First-principles data

crystal & symmetry & case & functional & result \\
\hline
In1 Ni2 O6 Ta1 & R3 & S$_\text{O}$ (site 1 of 2), sublattice concentration 1/24 & PBEsol+DMFT & maximum long-time d-shell magnetic moment in the paramagnetic phase 1.886 Bohr magnetons; largest instantaneous d-shell magnetic moment 1.920 Bohr magnetons \\
Rh & R$\bar{3}$m & (0001)-oriented surface, 13.1 Å thick & MEAM (force field) & surface energy 2.52 J/m2 \\
Cl1 O1 Sc1 & Pmmn & isolated sheet, layer count 1 & LDA & VBM depth below vacuum 8.48 eV \\
Cu1 Ni3 Sb4 Sr2 & P$\bar{4}$m2 & neutral V$_\text{Ni}$ (5-fold site), 30 atoms per supercell & GGA-PBEsol & electronic density of states near the Fermi level (within about 0.4 eV) 0.485 states/eV per atom \\